{"compound": "KCdSb", "space_group": "P4/nmm", "system": "+3% biaxial strain in the (001) plane", "method": "WC", "⟨σ_∥⟩ (tension positive) [GPa]": 1.354}
{"compound": "In5GaBi6", "space_group": "P-4m2", "system": "+0.75% biaxial strain in the (100) plane", "method": "GGA-PBEsol", "⟨σ_∥⟩ (tension positive) [GPa]": 0.437}
{"compound": "Sn5SiGe6", "space_group": "P31m", "system": "+2% isotropic strain within the (0001) plane", "method": "GGA-PBE", "⟨σ_∥⟩ (tension positive) [GPa]": 2.165}
{"compound": "Nb2Ta2CN3", "space_group": "P-6m2", "system": "(0001)-plane biaxial strain: +1.6%, cell clamped out of plane", "method": "GGA-PBE", "⟨σ_∥⟩ (tension positive) [GPa]": 9.829}
{"compound": "CaCuP", "space_group": "P63/mmc", "system": "+1% biaxial strain in the (0001) plane", "method": "GGA-PBEsol", "remark": "doubtful", "⟨σ_∥⟩ (tension positive) [GPa]": 2.335}
{"compound": "LiAg7O4", "space_group": "C2/m", "system": "+3% biaxial strain in the (100) plane, other dimensions held", "method": "GGA-PBEsol", "⟨σ_∥⟩ (tension positive) [GPa]": 4.506}
{"compound": "zinc-blende ZnS", "space_group": "F-43m", "system": "+1.6% biaxial strain in the (001) plane", "method": "LDA", "remark": "doubtful", "⟨σ_∥⟩ (tension positive) [GPa]": 1.387}
{"compound": "hafnium niobium oxide Hf3NbO8", "space_group": "Pm-3m", "system": "+3% isotropic strain within the (001) plane", "method": "r²SCAN", "⟨σ_∥⟩ (tension positive) [GPa]": 17.78}
{"compound": "ordered Sn0.5Si0.5O2", "space_group": "P63", "system": "(0001)-plane biaxial strain: -3%, cell clamped out of plane", "method": "rigid-ion Morse (force field)", "⟨σ_∥⟩ (tension positive) [GPa]": -1.910}
{"compound": "Ge3N4", "space_group": "P31c", "system": "+4.5% biaxial strain in the (0001) plane, other dimensions held", "method": "LDA", "⟨σ_∥⟩ (tension positive) [GPa]": 17.21}
{"compound": "tungsten trisulfide", "space_group": "Pm-3m", "system": "+1.5% isotropic strain within the (001) plane", "method": "r²SCAN", "⟨σ_∥⟩ (tension positive) [GPa]": 3.311}
{"compound": "scandium gallium oxide ScGaO3", "space_group": "R3c", "system": "+2% isotropic strain within the (0001) plane", "method": "GGA-PBE", "⟨σ_∥⟩ (tension positive) [GPa]": 7.066}
{"compound": "In2SeS", "space_group": "Pm", "system": "+2.4% biaxial strain in the (001) plane", "method": "CHGNet 0.3.0+D3(BJ) (machine-learned potential)", "⟨σ_∥⟩ (tension positive) [GPa]": 0.846}
{"compound": "Mg2Ge2N3Cl3", "space_group": "R3", "system": "+3.6% biaxial strain in the (10-10) plane, other dimensions held", "method": "GGA-PBEsol", "⟨σ_∥⟩ (tension positive) [GPa]": 5.398}
{"compound": "Au3InBi", "space_group": "P2/m", "system": "-3% biaxial strain in the (001) plane", "method": "GGA-PBEsol", "⟨σ_∥⟩ (tension positive) [GPa]": -1.310}
{"compound": "Ni-Sn-Bi compound Ni3Sn2Bi2", "space_group": "Cm", "system": "(010)-plane biaxial strain: -3%, cell clamped out of plane", "method": "GGA-PBEsol", "⟨σ_∥⟩ (tension positive) [GPa]": -8.012}
{"compound": "ordered Ge2.5Si0.5N4", "space_group": "I-4", "system": "-1.5% isotropic strain within the (001) plane", "method": "GGA-PBE", "⟨σ_∥⟩ (tension positive) [GPa]": -3.792}
{"compound": "SnGe4Si", "space_group": "Imm2", "system": "-1% biaxial strain in the (001) plane", "method": "GGA-PBE", "⟨σ_∥⟩ (tension positive) [GPa]": -1.055}
{"compound": "TiWO5", "space_group": "Amm2", "system": "+2.4% biaxial strain in the (001) plane", "method": "r²SCAN", "⟨σ_∥⟩ (tension positive) [GPa]": 11.90}
{"compound": "MgSiO3", "space_group": "C2/m", "system": "+3% biaxial strain in the (100) plane, other dimensions held", "method": "LDA", "⟨σ_∥⟩ (tension positive) [GPa]": 11.99}
{"compound": "WMoN2", "space_group": "Pmma", "system": "+2.4% biaxial strain in the (010) plane", "method": "GGA-PBE", "⟨σ_∥⟩ (tension positive) [GPa]": 16.63}
{"compound": "cubic diamond (carbon)", "system": "(001)-plane biaxial strain: +3.6%, cell clamped out of plane", "method": "GGA-PBEsol", "⟨σ_∥⟩ (tension positive) [GPa]": 37.89}
{"compound": "potassium bismuth hafnium oxide KBiHf2O6", "space_group": "Amm2", "system": "+4.5% isotropic strain within the (001) plane", "method": "GGA-PBE", "⟨σ_∥⟩ (tension positive) [GPa]": 11.34}
{"compound": "Ti3Ta3Ru4Cu2", "space_group": "P-3m1", "system": "+2.4% biaxial strain in the (0001) plane", "method": "r²SCAN", "⟨σ_∥⟩ (tension positive) [GPa]": 7.933}